Relaxed structures from a DFT study of the step SiMe3* → SiMe2* + Me* (earlier: SiMe3(NMe2) dissociates at its bond to NMe2) on bare Al(111)

They can include metastable forms, forms that only their symmetry keeps from distorting, and reference structures, such as a clean host or a free molecule. Many lattices were held, and may come from another functional. Learned potentials proposed many of the starting structures, and made any amorphous part.

A slab (64 Al, 5 C, 15 H, 1 N and 1 Si atoms), relaxed in r2SCAN+rVV10 with the first 32 atoms held:
86
Lattice="11.281 0 0 -5.6405 9.7696 0 0 0 23" pbc="T T F"
Al 0 1.628 4.75
Al 2.82 1.628 4.75
Al 5.64 1.628 4.75
Al 8.461 1.628 4.75
Al -1.41 4.071 4.75
Al 1.41 4.071 4.75
Al 4.23 4.071 4.75
Al 7.051 4.071 4.75
Al -2.82 6.513 4.75
Al 0 6.513 4.75
Al 2.82 6.513 4.75
Al 5.64 6.513 4.75
Al -4.23 8.956 4.75
Al -1.41 8.956 4.75
Al 1.41 8.956 4.75
Al 4.23 8.956 4.75
Al 1.41 0.814 7.053
Al 4.23 0.814 7.053
Al 7.051 0.814 7.053
Al 9.871 0.814 7.053
Al 0 3.257 7.053
Al 2.82 3.257 7.053
Al 5.64 3.257 7.053
Al 8.461 3.257 7.053
Al -1.41 5.699 7.053
Al 1.41 5.699 7.053
Al 4.23 5.699 7.053
Al 7.051 5.699 7.053
Al -2.82 8.141 7.053
Al 0 8.141 7.053
Al 2.82 8.141 7.053
Al 5.64 8.141 7.053
Al 1.435 2.445 9.344
Al 2.799 4.9 9.341
Al 5.634 4.874 9.347
Al 8.465 4.869 9.347
Al -1.412 7.341 9.341
Al 2.779 0.019 9.405
Al 5.627 0.019 9.375
Al 8.441 0.019 9.356
Al 4.198 2.41 9.364
Al 7.049 2.433 9.367
Al 9.869 2.442 9.36
Al -0.015 4.889 9.352
Al -4.235 7.347 9.374
Al 4.214 7.34 9.353
Al 1.385 7.358 9.356
Al -5.63 9.764 9.375
Al 0.134 1.632 11.631
Al 4.19 4.038 11.605
Al 1.429 4.061 11.646
Al -2.804 6.476 11.61
Al 4.209 8.948 11.644
Al -1.425 9.002 11.637
Al 5.584 1.641 11.717
Al 8.487 1.633 11.693
Al -1.386 4.061 11.678
Al 7.074 4.052 11.661
Al -0.002 6.531 11.67
Al 2.793 6.532 11.663
Al 5.6 6.463 11.665
Al 1.401 8.979 11.684
Al -4.277 8.84 11.973
Al 2.676 1.176 13.081
N -3.915 9.313 13.869
H -2.159 8.144 14.13
H -0.087 0.61 14.181
H 4.236 4.708 14.361
C -3.096 8.367 14.647
C -5.099 9.639 14.684
H 5.407 3.44 14.755
H 1.254 4.31 14.77
H -3.634 7.421 14.799
H 5.574 8.742 14.863
C 4.447 3.878 15.045
Si 3.057 2.608 15.108
C 1.478 3.553 15.529
H 0.605 2.899 15.606
H -2.851 8.788 15.627
H 0.845 0.281 15.654
H 4.564 4.307 16.048
H 4.359 0.895 16.413
H 1.599 4.07 16.488
C 3.481 1.52 16.598
H 2.659 0.866 16.9
H 3.71 2.17 17.451

A slab (64 Al, 5 C, 15 H, 1 N and 1 Si atoms), relaxed in rev-vdW-DF2 with the first 32 atoms held:
86
Lattice="11.281 0 0 -5.6405 9.7696 0 0 0 23" pbc="T T F"
Al 0 1.628 4.75
Al 2.82 1.628 4.75
Al 5.64 1.628 4.75
Al 8.461 1.628 4.75
Al -1.41 4.071 4.75
Al 1.41 4.071 4.75
Al 4.23 4.071 4.75
Al 7.051 4.071 4.75
Al -2.82 6.513 4.75
Al 0 6.513 4.75
Al 2.82 6.513 4.75
Al 5.64 6.513 4.75
Al -4.23 8.956 4.75
Al -1.41 8.956 4.75
Al 1.41 8.956 4.75
Al 4.23 8.956 4.75
Al 1.41 0.814 7.053
Al 4.23 0.814 7.053
Al 7.051 0.814 7.053
Al 9.871 0.814 7.053
Al 0 3.257 7.053
Al 2.82 3.257 7.053
Al 5.64 3.257 7.053
Al 8.461 3.257 7.053
Al -1.41 5.699 7.053
Al 1.41 5.699 7.053
Al 4.23 5.699 7.053
Al 7.051 5.699 7.053
Al -2.82 8.141 7.053
Al 0 8.141 7.053
Al 2.82 8.141 7.053
Al 5.64 8.141 7.053
Al 5.641 0.015 9.448
Al 8.449 0.018 9.428
Al -1.405 2.438 9.429
Al 1.444 2.442 9.403
Al 4.206 2.394 9.423
Al 7.059 2.427 9.437
Al -0.007 4.882 9.421
Al 2.802 4.902 9.395
Al 5.638 4.865 9.398
Al 8.473 4.86 9.408
Al -4.234 7.336 9.427
Al -1.401 7.327 9.397
Al 4.217 7.335 9.42
Al 1.394 7.353 9.431
Al -5.63 9.757 9.418
Al 2.781 0.009 9.465
Al 0.213 1.587 11.741
Al 4.209 3.995 11.702
Al -2.776 6.45 11.723
Al -1.414 8.986 11.743
Al -1.336 4.029 11.83
Al 1.469 4.034 11.77
Al 7.11 4.019 11.785
Al 5.63 6.424 11.773
Al 0.029 6.512 11.819
Al 2.823 6.517 11.803
Al 4.258 8.928 11.767
Al 1.43 8.966 11.846
Al 5.605 1.614 11.862
Al 8.538 1.605 11.851
Al -4.237 8.793 12.141
Al 2.735 1.178 13.214
N -3.86 9.301 14.036
H -0.041 0.607 14.323
H -2.096 8.125 14.282
H 4.306 4.743 14.439
C -3.035 8.354 14.814
C -5.053 9.633 14.842
H 5.484 3.479 14.888
H 1.293 4.347 14.859
H -3.577 7.401 14.975
H 5.611 8.731 15.022
Si 3.115 2.645 15.228
C 4.511 3.926 15.153
C 1.525 3.599 15.637
H 0.648 2.937 15.731
H 0.88 0.282 15.822
H -2.776 8.778 15.8
H 4.609 4.384 16.155
H 4.436 0.956 16.571
H 1.65 4.137 16.595
C 3.538 1.573 16.743
H 2.716 0.903 17.038
H 3.747 2.237 17.601

A slab (64 Al, 5 C, 15 H, 1 N and 1 Si atoms), relaxed in PBEsol with the first 32 atoms held:
86
Lattice="11.281 0 0 -5.6405 9.7696 0 0 0 23" pbc="T T F"
Al 0 1.628 4.75
Al 2.82 1.628 4.75
Al 5.64 1.628 4.75
Al 8.461 1.628 4.75
Al -1.41 4.071 4.75
Al 1.41 4.071 4.75
Al 4.23 4.071 4.75
Al 7.051 4.071 4.75
Al -2.82 6.513 4.75
Al 0 6.513 4.75
Al 2.82 6.513 4.75
Al 5.64 6.513 4.75
Al -4.23 8.956 4.75
Al -1.41 8.956 4.75
Al 1.41 8.956 4.75
Al 4.23 8.956 4.75
Al 1.41 0.814 7.053
Al 4.23 0.814 7.053
Al 7.051 0.814 7.053
Al 9.871 0.814 7.053
Al 0 3.257 7.053
Al 2.82 3.257 7.053
Al 5.64 3.257 7.053
Al 8.461 3.257 7.053
Al -1.41 5.699 7.053
Al 1.41 5.699 7.053
Al 4.23 5.699 7.053
Al 7.051 5.699 7.053
Al -2.82 8.141 7.053
Al 0 8.141 7.053
Al 2.82 8.141 7.053
Al 5.64 8.141 7.053
Al 5.639 0.012 9.405
Al 8.45 0.014 9.392
Al -1.408 2.44 9.386
Al 1.444 2.444 9.378
Al 4.205 2.404 9.412
Al 7.048 2.426 9.405
Al -2.808 4.865 9.383
Al 0 4.881 9.392
Al 2.81 4.893 9.386
Al 5.639 4.87 9.384
Al -4.224 7.34 9.401
Al -1.401 7.324 9.365
Al 1.401 7.346 9.39
Al 4.225 7.337 9.392
Al -5.627 9.759 9.392
Al 2.785 0.023 9.47
Al 0.119 1.623 11.659
Al -1.363 4.044 11.741
Al 1.473 4.003 11.748
Al 4.214 4.014 11.694
Al 7.084 4.037 11.724
Al -2.781 6.47 11.687
Al 0.037 6.485 11.738
Al 2.831 6.511 11.732
Al 5.65 6.48 11.726
Al 4.255 8.945 11.72
Al -1.376 8.954 11.669
Al 1.436 8.958 11.749
Al 5.578 1.609 11.808
Al 8.487 1.614 11.755
Al -4.202 8.892 12.008
Al 2.813 1.372 13.017
N -3.775 9.49 13.854
H 0.042 0.782 14.138
H -2.003 8.328 14.088
H 4.37 4.87 14.308
C -2.921 8.598 14.647
C 0.707 0.078 14.678
H 5.542 3.587 14.723
H 1.349 4.465 14.723
H -3.452 7.655 14.892
H 5.749 8.95 14.934
C 4.578 4.042 15.013
Si 3.177 2.776 15.091
C 1.601 3.734 15.514
H 1.028 0.565 15.62
H 0.729 3.07 15.641
H -2.613 9.085 15.591
H 4.698 4.49 16.018
H 4.501 1.103 16.448
H 1.747 4.294 16.457
C 3.599 1.717 16.609
H 2.777 1.047 16.914
H 3.802 2.396 17.459

A slab (64 Al, 5 C, 15 H, 1 N and 1 Si atoms), relaxed in r2SCAN+rVV10 with the first 32 atoms held:
86
Lattice="11.281 0 0 -5.6405 9.7696 0 0 0 21" pbc="T T F"
Al 0 1.628 4.75
Al 2.82 1.628 4.75
Al 5.64 1.628 4.75
Al 8.461 1.628 4.75
Al -1.41 4.071 4.75
Al 1.41 4.071 4.75
Al 4.23 4.071 4.75
Al 7.051 4.071 4.75
Al -2.82 6.513 4.75
Al 0 6.513 4.75
Al 2.82 6.513 4.75
Al 5.64 6.513 4.75
Al -4.23 8.956 4.75
Al -1.41 8.956 4.75
Al 1.41 8.956 4.75
Al 4.23 8.956 4.75
Al 1.41 0.814 7.053
Al 4.23 0.814 7.053
Al 7.051 0.814 7.053
Al 9.871 0.814 7.053
Al 0 3.257 7.053
Al 2.82 3.257 7.053
Al 5.64 3.257 7.053
Al 8.461 3.257 7.053
Al -1.41 5.699 7.053
Al 1.41 5.699 7.053
Al 4.23 5.699 7.053
Al 7.051 5.699 7.053
Al -2.82 8.141 7.053
Al 0 8.141 7.053
Al 2.82 8.141 7.053
Al 5.64 8.141 7.053
Al 8.447 0.009 9.339
Al 9.858 2.45 9.33
Al -2.814 4.877 9.325
Al -0.009 4.884 9.341
Al 5.643 4.879 9.341
Al -1.406 7.337 9.329
Al 1.389 7.335 9.336
Al 2.788 0.03 9.445
Al 5.634 0.004 9.366
Al 1.44 2.449 9.372
Al 4.206 2.416 9.392
Al 7.042 2.429 9.358
Al 2.805 4.878 9.39
Al 4.225 7.333 9.352
Al -4.229 7.365 9.361
Al -5.628 9.761 9.357
Al -0.009 1.644 11.553
Al -1.409 4.092 11.641
Al 7.074 4.072 11.636
Al -2.8 6.496 11.576
Al 2.816 6.538 11.638
Al -1.354 8.944 11.636
Al 1.437 8.957 11.644
Al 5.603 1.626 11.703
Al 8.448 1.629 11.665
Al 1.456 4.051 11.701
Al 4.227 4.072 11.656
Al 0.027 6.491 11.663
Al 5.643 6.521 11.664
Al 4.235 8.953 11.65
Al -4.211 8.945 12.009
Al 3.384 0.681 13.776
Si 2.727 3.094 13.807
N -3.853 9.252 13.949
H 0.323 0.995 14.218
H -2.578 7.565 14.207
H 5.12 3.797 14.447
H 0.261 3.226 14.531
C 0.682 0.092 14.714
H 7.005 7.286 14.656
C -3.46 8.019 14.669
C 4.103 3.992 14.8
H 3.943 5.075 14.813
H 5.482 9.161 14.803
C 1.225 3.577 14.904
H 1.174 4.668 14.993
C 4.597 0.288 15.295
H 5.447 0.979 15.275
H -0.635 9.042 15.28
H 1.016 0.362 15.724
H -3.211 8.253 15.71
H 4.036 3.628 15.833
H 1.383 3.166 15.909
H 4.093 0.428 16.26

A slab (64 Al, 5 C, 15 H, 1 N and 1 Si atoms), relaxed in rev-vdW-DF2 with the first 32 atoms held:
86
Lattice="11.281 0 0 -5.6405 9.7696 0 0 0 21" pbc="T T F"
Al 0 1.628 4.75
Al 2.82 1.628 4.75
Al 5.64 1.628 4.75
Al 8.461 1.628 4.75
Al -1.41 4.071 4.75
Al 1.41 4.071 4.75
Al 4.23 4.071 4.75
Al 7.051 4.071 4.75
Al -2.82 6.513 4.75
Al 0 6.513 4.75
Al 2.82 6.513 4.75
Al 5.64 6.513 4.75
Al -4.23 8.956 4.75
Al -1.41 8.956 4.75
Al 1.41 8.956 4.75
Al 4.23 8.956 4.75
Al 1.41 0.814 7.053
Al 4.23 0.814 7.053
Al 7.051 0.814 7.053
Al 9.871 0.814 7.053
Al 0 3.257 7.053
Al 2.82 3.257 7.053
Al 5.64 3.257 7.053
Al 8.461 3.257 7.053
Al -1.41 5.699 7.053
Al 1.41 5.699 7.053
Al 4.23 5.699 7.053
Al 7.051 5.699 7.053
Al -2.82 8.141 7.053
Al 0 8.141 7.053
Al 2.82 8.141 7.053
Al 5.64 8.141 7.053
Al 8.446 0.004 9.406
Al 7.055 2.424 9.43
Al 9.867 2.444 9.4
Al 1.45 2.454 9.428
Al -2.801 4.864 9.385
Al -0.003 4.881 9.405
Al 5.651 4.874 9.395
Al -1.4 7.334 9.387
Al 1.397 7.324 9.41
Al 4.228 7.324 9.421
Al -4.225 7.352 9.408
Al -0.005 9.766 9.439
Al 5.639 9.752 9.387
Al 2.777 0.029 9.539
Al 4.215 2.403 9.46
Al 2.811 4.871 9.467
Al 0.067 1.603 11.659
Al -2.773 6.489 11.687
Al 5.615 1.609 11.837
Al 8.486 1.61 11.816
Al 1.497 4.016 11.84
Al 4.263 4.047 11.768
Al -1.367 4.068 11.788
Al 7.107 4.059 11.762
Al 0.062 6.473 11.811
Al 2.85 6.517 11.777
Al 5.683 6.51 11.772
Al -1.341 8.939 11.762
Al 1.462 8.937 11.79
Al 4.275 8.937 11.771
Al -4.165 8.943 12.179
Al 3.437 0.671 13.948
Si 2.759 3.088 13.968
N -3.81 9.229 14.135
H 0.354 0.978 14.376
H -2.538 7.526 14.368
H 5.166 3.826 14.567
H 0.284 3.202 14.705
H 7.032 7.251 14.828
C -3.421 7.985 14.845
C 0.709 0.069 14.885
C 4.146 4.017 14.939
H 3.973 5.107 14.938
H 5.501 9.132 14.959
C 1.253 3.567 15.079
H 1.193 4.667 15.159
C 4.692 0.259 15.44
H 5.547 0.958 15.408
H -0.536 9.005 15.393
H 1.025 0.341 15.91
H -3.166 8.206 15.897
H 4.099 3.664 15.987
H 1.416 3.162 16.095
H 4.206 0.382 16.426

A slab (64 Al, 5 C, 15 H, 1 N and 1 Si atoms), relaxed in PBEsol with the first 32 atoms held:
86
Lattice="11.281 0 0 -5.6405 9.7696 0 0 0 21" pbc="T T F"
Al 0 1.628 4.75
Al 2.82 1.628 4.75
Al 5.64 1.628 4.75
Al 8.461 1.628 4.75
Al -1.41 4.071 4.75
Al 1.41 4.071 4.75
Al 4.23 4.071 4.75
Al 7.051 4.071 4.75
Al -2.82 6.513 4.75
Al 0 6.513 4.75
Al 2.82 6.513 4.75
Al 5.64 6.513 4.75
Al -4.23 8.956 4.75
Al -1.41 8.956 4.75
Al 1.41 8.956 4.75
Al 4.23 8.956 4.75
Al 1.41 0.814 7.053
Al 4.23 0.814 7.053
Al 7.051 0.814 7.053
Al 9.871 0.814 7.053
Al 0 3.257 7.053
Al 2.82 3.257 7.053
Al 5.64 3.257 7.053
Al 8.461 3.257 7.053
Al -1.41 5.699 7.053
Al 1.41 5.699 7.053
Al 4.23 5.699 7.053
Al 7.051 5.699 7.053
Al -2.82 8.141 7.053
Al 0 8.141 7.053
Al 2.82 8.141 7.053
Al 5.64 8.141 7.053
Al 5.636 0.001 9.4
Al 8.449 0.008 9.373
Al 4.21 2.41 9.436
Al 7.044 2.426 9.399
Al 9.864 2.445 9.367
Al 1.444 2.451 9.406
Al -2.809 4.869 9.36
Al -0.005 4.879 9.373
Al 2.81 4.875 9.431
Al 5.646 4.875 9.377
Al -1.403 7.333 9.357
Al 1.396 7.328 9.37
Al 4.229 7.33 9.391
Al -4.224 7.358 9.393
Al -5.632 9.759 9.38
Al 2.786 0.032 9.506
Al 0.029 1.629 11.619
Al -2.786 6.487 11.643
Al 8.463 1.618 11.732
Al -1.392 4.076 11.706
Al 4.235 4.056 11.727
Al 7.082 4.059 11.705
Al 0.045 6.477 11.725
Al 2.835 6.526 11.705
Al 5.664 6.514 11.724
Al -1.334 8.922 11.696
Al 1.453 8.946 11.705
Al 4.26 8.947 11.714
Al 5.595 1.609 11.783
Al 1.467 4.038 11.766
Al -4.175 8.955 12.057
Al 3.426 0.682 13.834
Si 2.757 3.095 13.863
N -3.821 9.25 14.003
H 0.372 1.016 14.248
H -2.551 7.555 14.219
H 5.161 3.82 14.441
H 0.288 3.214 14.57
C 0.711 0.09 14.747
H 7.021 7.278 14.69
C -3.433 8.016 14.704
C 4.145 4.008 14.829
H 3.972 5.099 14.838
H 5.488 9.166 14.805
C 1.255 3.577 14.958
H 1.196 4.677 15.039
H -0.597 9.017 15.324
C 4.629 0.27 15.361
H 5.483 0.971 15.355
H 1.021 0.345 15.78
H -3.167 8.233 15.757
H 4.108 3.644 15.873
H 1.408 3.166 15.974
H 4.112 0.391 16.332
